Computed values

a-In–Ga–Zn–O with cation ratio In:Ga:Zn = 2:1:1, O atom (bonded to 2 In, 1 Ga and 1 Zn; 3.39 Å from the defect) at an O vacancy with one H 2.3 Å away (charge -1; as H on metal; the missing O was bonded to 1 In and 2 Ga; the metals nearest to the vacant site are Ga at 1.7 Å, In at 1.7 Å, Ga at 2.2 Å, Zn at 3.2 Å and In at 3.2 Å)
functional: HSE06 on r2SCAN geometries
remark: such values missed their lab check; a learned potential made the glass; it may ionize in a larger cell; metals trap two of the electrons, and in HSE06 such forms are almost never as stable as charge +1
quadrupole coupling C_Q of ¹⁷O: -1.94 MHz